First-principles data

Q: What does r²SCAN give for Ti3Ge (Pm-3m)?
A: The DOS at E_F is 0.84 per eV per atom.

Task: estimate the r2SCAN shifted to the HSE06 gap result for trigonal Cl1 H3 Ra2 (P-3m1).
Answer: threshold energy for direct absorption of 1 per micrometer 4.08 eV, calculated energy difference ΔE (absorption onset minus band gap) 0.73 eV, threshold energy for direct absorption of 10 per micrometer 4.41 eV, α_direct at λ = 589 nm 0.00 per μm and ideal solar cell efficiency for a 0.5 μm thick absorber with direct absorption only 0.3 %

Task: estimate the r2SCAN+U result for orthorhombic barium nickel fluoride (Cmc21).
Answer: site-averaged Ni spin moment (incl. induced contributions) 2 μB

Q: What does r²SCAN give for La2Pd2SbP (P-6m2)?
A: The Bader volume averaged over La sites is 21.8 Å³, the Bader volume averaged over Pd sites is 22.4 Å³, the Bader volume averaged over Sb sites is 28.1 Å³ and the Bader volume averaged over P sites is 24.1 Å³.

Q: What does r2SCAN+rVV10 give for rhombohedral F3 O3 Te2 (R-3)?
A: The Te 5s orbital occupancy per atom is 1.3, the VBM-referenced center of mass of the occupied Te 5s partial DOS is -7.89 eV, the Te 5p orbital occupancy per atom is 1.6, the VBM-referenced center of mass of the occupied Te 5p partial DOS is -4.44 eV, the O 2p orbital occupancy per atom is 5.0 and the VBM-referenced center of mass of the occupied O 2p partial DOS is -2.55 eV.

Task: estimate the HSE result for triclinic Bi4 P6 Se18 (P-1).
Answer: calculated band gap E_g 2.04 eV

Q: What does r²SCAN give for monoclinic Cs4 O17 Pu3 Si4 (C2/m)?
A: The m_e*[001] is 0.40 m0.

Q: What does r²SCAN give for ZrPd6In5 (Immm)?
A: The bare conduction-electron plasma energy E_p is 3.86 eV, the minimum unscreened ħω_p over polarizations is 2.71 eV, the ħω of the lowest plasmon is 12.06 eV, the negative of the ratio of the real to the imaginary part of the permittivity at 633 nm is 0.36, the solar absorptance of an opaque sample is 38 % and the visible light transmission (VLT) through a 10 nm film is 28 %.